Simulation summary

Calculations on a free-standing (201) film of 8 cation layers cut from antipolar orthorhombic (Pbca) ZrO2 (indexed on a 10.1 × 5.3 × 5.1 Å cell, with 6 H2O taken up on each face per 75 Å² cell) with r²SCAN+rVV10 (remark: not checked against measurements) yield a mean interplanar spacing of cation planes 1 and 2 over both film surfaces, indexed from each surface inwards of 1.660 Å, a mean interplanar spacing of cation planes 2 and 3 over both film surfaces, indexed from each surface inwards of 1.845 Å, a mean interplanar spacing of cation planes 3 and 4 over both film surfaces, indexed from each surface inwards of 1.779 Å and a mean interplanar spacing of cation planes 4 and 5 over both film surfaces, indexed from each surface inwards of 1.803 Å. Calculations on the 6-cation-layer free-standing (100) slab of α-PbO2-structured TiO2 (Pbcn) (planes indexed using lattice constants 4.5, 5.5, 4.9 Å, after adsorption of 1 HF on each face of the 27 Å² cell) with r²SCAN+rVV10 (remark: not checked against measurements) yield a mean interplanar spacing of cation planes 1 and 2 over both film surfaces, indexed from each surface inwards of 2.272 Å, a mean interplanar spacing of cation planes 2 and 3 over both film surfaces, indexed from each surface inwards of 2.261 Å and a mean interplanar spacing of cation planes 3 and 4 over both film surfaces, indexed from each surface inwards of 2.265 Å. With r²SCAN+rVV10, we obtain for a free-standing (10-10) film of 12 cation layers cut from α (corundum, R-3c) Al2O3 (indexed on a 4.8 × 4.8 × 13.0 Å cell, with 2 × (O replaced by 2 Cl) on each face per 62 Å² cell) (remark: not checked against measurements) a mean interplanar spacing of cation planes 1 and 2 over both film surfaces, indexed from each surface inwards of 1.499 Å, a mean interplanar spacing of cation planes 2 and 3 over both film surfaces, indexed from each surface inwards of 1.386 Å, a mean interplanar spacing of cation planes 3 and 4 over both film surfaces, indexed from each surface inwards of 1.362 Å, a mean interplanar spacing of cation planes 4 and 5 over both film surfaces, indexed from each surface inwards of 1.382 Å, a mean interplanar spacing of cation planes 5 and 6 over both film surfaces, indexed from each surface inwards of 1.363 Å and a mean interplanar spacing of cation planes 6 and 7 over both film surfaces, indexed from each surface inwards of 1.378 Å. Calculations on a t-Hf0.5Zr0.5O2 (100) slab in vacuum (P42/nmc, 8 cation layers) (top and bottom each with 1 replacement(s) of one O by 2 Cl per 37 Å² cell, alternating atomic layers of Hf and Zr, (hkl) in the 3.6 × 3.6 × 5.2 Å setting) with r²SCAN+rVV10 (remark: not checked against measurements) yield a mean interplanar spacing of cation planes 1 and 2 over both film surfaces, indexed from each surface inwards of 1.544 Å, a mean interplanar spacing of cation planes 2 and 3 over both film surfaces, indexed from each surface inwards of 1.938 Å, a mean interplanar spacing of cation planes 3 and 4 over both film surfaces, indexed from each surface inwards of 1.740 Å and a mean interplanar spacing of cation planes 4 and 5 over both film surfaces, indexed from each surface inwards of 1.825 Å. With r²SCAN+rVV10, we obtain for a freestanding (101)-oriented rutile GeO2 (P42/mnm) film 6 cation layers thick (2×1 cell (46 Å²), 1 O on each side, each exchanged for 2 Cl) (remark: not checked against measurements) a separation of cation layers 1 and 2 (layer 1 at the face with the higher vacuum level) of 2.419 Å, a separation of cation layers 2 and 3 (layer 1 at the face with the higher vacuum level) of 2.410 Å, a separation of cation layers 3 and 4 (layer 1 at the face with the higher vacuum level) of 2.407 Å, a separation of cation layers 4 and 5 (layer 1 at the face with the higher vacuum level) of 2.414 Å and a separation of cation layers 5 and 6 (layer 1 at the face with the higher vacuum level) of 2.387 Å.